First-principles data

When a sheet of tetragonal FeTe in P4/nmm (3 layers) is calculated with PBE+D3(BJ), the electronic DOS in a window of about ±0.2 eV centered on the Fermi energy is 0.621 states/eV per atom, the DOS spin polarization near E_F is 19.33 % and the maximum atom-resolved spin moment is 2.046 Bohr magnetons. When m-HfO2 (001) (thickness t = 10.4 Å) is calculated with DFT (PBE) (remark: doubtful: the cells may differ in a second way, such as a distortion that only some of them made, so their differences needn't come from the stated change), the IP is 7.0 eV. We ran r2SCAN+rVV10 on a sheet of rhombohedral GeBiSbSe4 in R3m (1-layer) (remark: doubtful: it includes the strain energy of another functional's geometry) and found that its formation energy is -0.2 eV/atom. We ran DFT (PBE) on a sheet of Ge2Bi2InGaSe8 (remark: doubtful) and found that its electron affinity is 5.0 eV. When tetragonal Cu3Ba2LuO6 in P4/mmm is calculated with DFT (r2SCAN), the electronic DOS in a window of about ±0.4 eV centered on the Fermi energy is 0.359 states/eV per atom. When GaSc2SbSeTe5 in Pm is calculated with DFT (r2SCAN) (remark: doubtful: it includes the strain energy of another functional's geometry), the alloy formation enthalpy from the Pm parent compounds GaSb3SeTe5 and GaSc3SeTe5 is -7.539 meV/atom. When rhombohedral Al2LuYO6 in R3 is calculated with MACE-MPA-0 (machine-learned potential), the B_0 is 179 GPa. We ran DFT (PBEsol) on rhombohedral Ba2N (11-20) in R-3m (thickness t = 6.0 Å) and found that its work function φ is 0.5 eV.